Computed values

Within GGA-PBEsol, rutile-structured TiO2 with Ti-site Sn substitution (3 in 8 f.u.) (one SQS supercell, lattice and ions fully relaxed) (remark: not checked against measurements) is found to have an E − [0.625 E(rutile TiO2) + 0.375 E(rutile SnO2)] of 84.6 meV per formula unit.

The reaction O-H* + Ru(acac)3 → O-Ru(acac)2* + Hacac (Ru(acac)3 = tris(acetylacetonato)ruthenium) at a full inhibitor layer of acetic acid (bound by AcOH + OH* → C2H3O2* + H2O; 0.7 per nm²) on methylated amorphous SiO2 (a model of SiOCH), with 2.8 Si-CH3 and 1.4 OH per nm² (1.45 nm² cell, gas at 10 Pa) was studied in transition-state theory on r²SCAN+rVV10 (remark: not checked against measurements; crowded by its periodic images; one patch of a glass that a learned potential made; the slab may have a lower form; with estimated vibrations), where its Arrhenius activation energy at 250 °C, relative to the adsorbed state equals 2.34 eV, its log10 of the pre-exponential factor for the reaction from the adsorbed state in s⁻¹ at 250 °C equals 10.5 and its log k (base 10, k in s⁻¹) for the surface reaction from the adsorbed state at 250 °C equals -12.0.

Within r²SCAN, polar orthorhombic HfO2 (space group Pca2_1) with 6.25% of the cations replaced by Y and 6.25% by Ta (0 GPa, one Hf28Y2Ta2O64 quasirandom supercell, spatially uniform +P to −P switching, cross-plane oxygen motion through Pbcm) (remark: not checked against measurements) is found to have an energy barrier for polarization reversal of 173.2 meV per formula unit, a total energy change on polarization reversal with the dopant configuration frozen of 0.4 meV per formula unit and a ferroelectric polarization Ps along c, half of the total reversal 2P_s of 69.4 μC/cm².

Zn migration by the vacancy mechanism in TiSi2 (Fddd) (on Si's site, paired with a vacancy of Si, axes a < b < c) was studied in r²SCAN, where its zinc Bader net charge in the minimum-energy state equals -0.18 e, its magnetic moment of Zn in the lowest-energy state equals 0.0 μ_B, its ground-state relaxation volume equals 3.2 Å³, its shortest Zn–Si interatomic distance in the most stable configuration equals 2.57 Å and its shortest Zn–Ti interatomic distance in the most stable configuration equals 2.62 Å.

A surface Ru atom (bonded to 2 H and 9 Ru, and to O of the adsorbate; level with the adsorbate-free surface's top heavy atom; one of 3 alike) beside reacted RuO4 (turned into HO4Ru (with H from the slab, on Ru)) on Ru(0001) slab with H adatoms in threefold fcc sites at full monolayer coverage (adsorbed at a surface density of 0.99 × 10¹⁴ per cm²) was studied in r²SCAN on r²SCAN+rVV10 geometries (remark: other products may be lower), where its atoms-in-molecules (AIM) charge on Ru in the ground state equals 0.28 e, its Bader charge on Ru in the core-hole state, including the charge of the hole equals -0.04 e and its range (max − min) of Ru 3d5/2 shifts over like atoms in the initial-state approximation equals 0.07 eV.

Within rev-vdW-DF2//r²SCAN+rVV10, the reaction Ru(EtCp)(NC4H4) → Ru(EtCp)* + NC4H4* (Ru(EtCp)(NC4H4) = (ethylcyclopentadienyl)(pyrrolyl)ruthenium) on clean (110) surface of tungsten (slab cell with a surface area of 1.13 nm²) (remark: not checked against measurements) is found to have a ΔE, separated reactants → adsorbed products, annealed surface of -4.63 eV.

Within r²SCAN, an O atom (bonded to 1 In, 2 Ga and 1 Zn; 3.18 Å from the defect) at an O vacancy (charge 0; the missing O was bonded to 1 In and 3 Zn; nearest metals Zn at 1.7 Å, Zn at 1.9 Å, In at 2.0 Å, Zn at 2.5 Å and Ga at 3.5 Å) in amorphous InGaZnO4 (remark: not checked against measurements; a learned potential made the glass; it may ionize in a larger cell; with the core hole its sign may differ) is found to have an initial-state O 1s core-level binding energy shift relative to the O average in the defect-free film of 0.37 eV and a change in the atom's initial-state O 1s binding energy on introducing the defect of 0.06 eV.

Within r²SCAN, an O atom (bonded to 2 In and 1 Zn; to 3 In and 1 Zn without the defect; 3.02 Å from the defect) at interstitial H (charge -1; as a hydroxyl; nearest metals In at 2.6 Å, In at 2.6 Å, Ga at 2.7 Å, Zn at 2.8 Å and In at 3.1 Å) in amorphous mixed oxide of indium, gallium and zinc in the atomic proportions 3:1:2 (remark: such values missed their lab check; a learned potential made the glass; it may ionize in a larger cell; metals trap two of the electrons, and in HSE06 such forms are almost never as stable as charge +1) is found to have a ¹⁷O quadrupolar coupling constant C_Q of 3.16 MHz and a ηQ of 0.36.

Within PBE0-D3(BJ), gaseous Al(EtCp)(CH3)2 is found to have a μ of 1.29 D, a HOMO energy (E_HOMO) of -6.07 eV, a calculated ΔE_HOMO-LUMO of 5.77 eV, a zero-point energy, E_ZPE of 554.9 kJ/mol and a standard molar entropy at 298 K of 470 J/(mol K).

Within optB88-vdW//r²SCAN+rVV10, the reaction Ru(PhEt)(Et-chd) → Ru(PhEt)* + Et-chd* (Ru(PhEt)(Et-chd) = (1-ethyl-1,4-cyclohexadiene)(ethylbenzene)ruthenium) at a full inhibitor layer of 3-hexyne (bound by hexyne → C6H9* + ½ H2; 2.8 per nm²) on clean (100) surface of TiN (slab cell with a surface area of 1.78 nm²) (remark: not checked against measurements; from a constrained structure, not a true saddle) is found to have an ETS relative to the separated reactants of 3.19 eV, a reaction barrier from the adsorbed state of 4.25 eV and a ΔETS, inhibited minus uninhibited surface, each at its best site of 3.21 eV.

Within ωB97M-V//ωB97X-D3(BJ), the gas-phase dissociation SnMe3⁻ → SnMe2⁻ + CH3 (remark: not checked against measurements) is found to have a dissociation energy at 0 K of 2.51 eV.

Within r²SCAN, wurtzite ZnO doped with 50% Mg on the cation sites ((0001)-oriented film at 0% biaxial strain, single Zn24Mg24O48 special quasirandom structure) (remark: not checked against measurements) is found to have a static dielectric constant perpendicular to c at fixed strain of 6.75 and an ε33^S (static) of 7.82.